Calculated properties

Ti2AlN in P63/mmc, B trapped at a vacancy of Al, B next to 6 Al and 6 Ti, including the vacancy's formation, B taken from α-rhombohedral B, removed Al referred to the pure element
functional: r2SCAN+rVV10 on rescaled r2SCAN geometries
remark: not checked against measurements
solution energy without ZPE correction: 2.29 eV

single Sb atom on suspended single-layer GaS with one V_S in the top face
functional: r2SCAN+rVV10
remark: not checked against measurements; may not be converged
permeation barrier across the sheet, referenced to the lowest-energy site: 4.12 eV

gas-phase conversion of WO(OH)3Cl to WO(OH)4 via protonolysis by H2O with release of HCl
functional: CCSD(T)//ωB97X-D3(BJ)
remark: the same calculation in ωB97M-V missed its lab check on activation energies; the saddle lies below the separated products; its basis overbinds saddles with such heavy atoms, so the barrier is probably too low
ΔH‡(298 K) relative to separated reactants on the singlet surface: 4.8 kJ mol⁻¹

Ti in P63/mmc, vacancy-assisted Cd migration, substitutional on the Ti site, paired with V_Ti
functional: RPBE on r2SCAN geometries
remark: not checked against measurements; a structure wasn't relaxed in its final electronic state
E_m in the (001) plane: 0.69 eV
upper bound on the migration barrier for three-dimensional diffusion: 0.71 eV
maximum saddle-point energy of the dopant-moving jumps, with the lowest dopant–vacancy pair as zero: 0.56 eV
binding energy of the solute–vacancy pair (positive values mean binding): 0.18 eV

HfZrO4 in Pc, Y–F complex (Y_Hf–F_O), polar orthorhombic phase, Hf and Zr in alternate (001) planes, charge 0, on the O site with 2 Hf at 2.04 to 2.13 Å and 1 Zr at 2.17 Å, atom: F with 1 Y at 2.20 Å, 1 Hf at 2.22 Å, 1 Zr at 2.22 Å and 6 O at 2.41 to 2.77 Å, part of the defect
functional: HSE06 ΔSCF on r2SCAN geometries
remark: such values missed their lab check, which had only other elements
F 1s BE shift referenced to the fluorine-on-oxygen defect with charge +1: -0.16 eV

formation of PH3 and AlBr(OH)2(H2O) from HBr and Al(OH)2(PH2)(H2O) in aqueous solution, purely implicit solvation in pure water, undissociated molecules at 1 M
functional: ωB97M-V/SMD//B3LYP-D4
remark: checked against only a few measurements
reaction Gibbs energy Δ_rG at 25 °C: -131.5 kJ mol⁻¹
ΔE_rxn (electronic): -131.9 kJ mol⁻¹

SiH3Cl* dissociation to SiH2Cl* + H* on the Ti5Si3(0001) surface exposing both Si and Ti
functional: rev-vdW-DF2
remark: not checked against measurements; the program warned about an electronic state
reaction energy for separately adsorbed reactants and products: -1.08 eV

bilayer of GaSe-type Ga2SSe (Se-Ga-Ga-S from the bottom) on SnS2 midway between AbC AccA and AbC BaaB stacking, stacking order: bottom → top, anions: uppercase, in-plane lattices: strained to match
functional: HSE06-D3(BJ) on r2SCAN+rVV10 geometries
remark: not checked against measurements
change in electrostatic potential from the bottom vacuum to the top vacuum: -195.3 mV

amorphous In-Ga-Zn-O (In:Ga:Zn = 1:4:1), O atom (bonded to 3 Ga at 1.83 to 2.02 Å), pristine structure from quench run 8
functional: HSE06 on r2SCAN geometries
remark: such values missed their lab check; a learned potential made the glass
nuclear quadrupole coupling constant C_Q of ¹⁷O: 5.04 MHz

reaction Ru(cymene)(chd)* + O* → Ru(cyclo[C(CH(CH3)2)CHCHC(CH2)CHCH])(chd)* + OH* on Ru(0001) precovered with 7.5 O per nm², 1.59 nm² cell, chd: 1,3-cyclohexadiene, cymene: p-cymene
functional: r2SCAN+rVV10//rev-vdW-DF2
remark: the same calculation in rev-vdW-DF2 missed its lab check on clean surfaces' barriers; it binds differently on the clean surface; the clean surface's cell may differ in width
transition-state destabilization relative to the clean surface, both energies referenced to the gas (positive = less stable): 1.53 eV

the aqueous cleavage of the Si-N bond of SiF3-N(SiH3)2 (a cluster model of silicon nitride) by H3PO4, 4 further explicit waters, etchant at 1 mol/L, associative path
functional: ωB97M-V/C-PCM//B3LYP-D4
remark: this method missed its lab check
Gibbs energy change ΔG for forming the prereaction complex from the separated reactants at 25 °C: 25.5 kJ mol⁻¹
ΔG_TS1 relative to the sum of the isolated reactants (Si–O bond making, T = 25 °C): 28.1 kJ mol⁻¹
free energy of intermediate 1 (adduct) at 25 °C with respect to the separated reactants: 6.9 kJ mol⁻¹
TS2 free energy referenced to the free reactants (H-transfer step, T = 25 °C): 42.7 kJ mol⁻¹
Gibbs free energy change from the separated reactants to the second intermediate, an adduct, at 25 °C: 23.1 kJ mol⁻¹
ΔG(separated reactants → Si-N cleavage TS3) at 25 °C: 30.5 kJ mol⁻¹

bare W(110), surface W atom (bonded to 10 W, and to Al of the adsorbate; level with the adsorbate-free surface's top heavy atom; one of 3 alike) beside the adsorbed product of the step AlMe* → Al* + Me* (earlier: AlMe3 monomer dissociates at its bond to Me, then the fragment gives Me to the face), coverage 0.88 per nm²
functional: r2SCAN+rVV10
remark: the product may have lower forms
shortest W–W bond: 2.66 Å
longest W–W bond length: 3.27 Å
W–Al bond length to the adsorbate: 2.55 Å

C2H4(a) → CH2CH(a) + H(a) on the Ir(100) facet
functional: r2SCAN+rVV10//rev-vdW-DF2
remark: not checked against measurements
reaction energy for separately adsorbed reactants and products: -0.57 eV

SiH2I2 on Ru/Si-terminated CsCl-type RuSi(110) precovered with 5.1 I atoms per square nanometre, supercell area of 0.97 nm²
functional: optB88-vdW//rev-vdW-DF2
remark: the same calculation in rev-vdW-DF2 missed its lab check on clean surfaces; it may split as it lands; it binds differently on the clean surface
ΔΔE_ads vs. clean surface (positive = weaker binding): 1.12 eV

the reaction NH2* + O* → NH* + OH* on Si-terminated ZrSi2(021) (axes c < a < b)
functional: optB88-vdW//rev-vdW-DF2
remark: the same calculation in rev-vdW-DF2 missed its lab check
E_TS − E_IS, with the reactants adsorbed separately as the initial state: 1.00 eV

hydroxylated monoclinic HfO2(-111), with 2.3 terminal OH and 2.3 bridging OH per nm², C atom (in C10H14IrO4; bonded to O and 2 C; one of 4 alike) of the adsorbed product of the step O-H* + Ir(acac)3 → O-Ir(acac)2* + Hacac, coverage 0.76 per nm²
functional: r2SCAN ΔSCF on r2SCAN+rVV10 geometries
remark: not checked against measurements; the product may have lower forms; less sure, as electrons probably drifted into a level that the hole pulls down
core-level C 1s binding-energy shift (relative to C bonded to O and 2 C in gaseous Ir(acac)3): 0.11 eV
final-state (screening) part of the C 1s shift (relative to C bonded to O and 2 C in gaseous Ir(acac)3): -0.87 eV

InAlP2 in P-4m2, K substitutional on Al
functional: DD-RSH-CAM
zero-phonon line (ZPL) for electron capture at q = -1: 1.21 eV
relaxation energy E_rel (electron capture, initial charge -1): 0.27 eV
average phonon energy ⟨ħω⟩ for electron trapping at a defect of charge -1: 32 meV
lower-bound estimate of the Huang–Rhys parameter S for electron trapping in charge state -1: 8.5
classical barrier for electron capture by multiphonon emission at a center of charge -1: 0.82 eV
photoluminescence peak energy for radiative recombination of a conduction-band electron with the defect in charge state -1: 0.94 eV

Si-site Ga near the a-SiO2/a-InGaZnO4 interface, site in the amorphous SiO2 film, 1.9 Å off interface 1, CN = 4 (O)
functional: TASK
remark: one site in one model; the same calculation in HSE06 missed its lab check
ε(0/-1) − E_VBM, a-InGaZnO4: 0.57 eV

the reaction H2O* → OH* + H* on Al-terminated NiAl(100)
functional: r2SCAN+rVV10//rev-vdW-DF2
remark: the same calculation in rev-vdW-DF2 missed its lab check
activation energy from the adsorbed reactant: 0.36 eV
transition-state energy relative to the gas-phase reactant: -0.65 eV

interstitial Si near the interface of SiO2 on Si(001) (model 3), 1.0 Å into the amorphous SiO2 from interface 1, bonded to 3 O at charge +2, bonded to 1 H + 3 Si at charge 0, Fermi level at the VBM of Si, against Si
functional: DFT-r2SCAN
remark: one site in one model; includes a wider rearrangement of the stack; the defect moves or rebonds away from this site; not checked against measurements
formation energy of the 0 charge state: 1.14 eV

amorphous Ga-Zn-O with Ga:Zn = 1:2, Zn atom (bonded to 4 O; 2.49 Å from the defect) at interstitial H (charge +1; as a hydroxyl; nearest metals Zn at 2.5 Å, Zn at 2.5 Å, Zn at 2.5 Å, Zn at 2.8 Å and Zn at 2.8 Å)
functional: LAK on r2SCAN geometries
remark: such values missed their lab check; a learned potential made the glass
C_Q(⁶⁷Zn): 18.5 MHz

Si-I, C–Bi complex (C_Si–Bi_Si), total spin moment of 1 μB in the 0 charge state and 0 μB in the -1 charge state
functional: HISS
remark: such values missed their lab check
Franck–Condon relaxation energy in charge state 0 after a vertical transition from charge state -1: 0.17 eV
mean number of phonons emitted (Huang–Rhys factor) on relaxing in charge state 0 from the charge -1 geometry: 5.4
effective harmonic phonon energy of the q = 0 potential energy curve in the 0/-1 configuration coordinate diagram: 31 meV
Franck–Condon relaxation energy in charge state -1 after a vertical transition from charge state 0: 0.14 eV
mean number of phonons emitted (Huang–Rhys factor) on relaxing in charge state -1 from the charge 0 geometry: 4.7
effective harmonic phonon energy of the q = -1 potential energy curve in the 0/-1 configuration coordinate diagram: 31 meV

Zn2SnO4 (P4122) with 25% of the Sn sites occupied by Hf (3.1×10²¹ cm⁻³), periodically doped with neutral impurities, r2SCAN cell parameters from before doping, excluding SOC
functional: HSE06 on r2SCAN geometries
remark: not checked against measurements
E_V(doped) − E_V(undoped) with the host cores aligned: -0.007 eV
spectral weight P_Km(k) of the valence band edge state: 98 %
Hf character at the top of the valence band: 0.3 %
ΔE_C on doping (host-core aligned): 0.291 eV
band-unfolding weight of the CBM state: 93 %
Hf-projected weight of the conduction-band edge: 1.7 %

F at an S vacancy near the interface of hexagonal BN with monolayer MoS2, defect depth 1.5 Å from interface 1, host monolayer MoS2
functional: r2SCAN+rVV10
remark: one site in one model; the defect moves or rebonds away from this site; includes a wider rearrangement of the stack; not checked against measurements
binding energy (positive if bound) relative to interstitial F 0.2 Å into the monolayer MoS2 (Fermi level at the VBM of monolayer MoS2): 3.71 eV
binding energy (positive if bound) relative to interstitial F 0.2 Å into the monolayer MoS2 (Fermi level at mid-gap of monolayer MoS2): 2.9 eV